Calculated properties

- La3Ni2Si3 (Cmcm, #63): r2SCAN heat of formation -0.72 eV atom⁻¹
- Fe5Cr(PO4)6 (P1, #1): r²SCAN+U crystal density 3.67 g/cm³, E_compound − E_competing phases 8 meV/atom